Computed values

optB88-vdW gives a two-dimensional (2D) nanosheet of PbSe (under an in-plane biaxial strain of +1.2%) a strain energy of 2.964 meV/atom and a mean normal membrane stress (tension positive) of 0.768 N/m.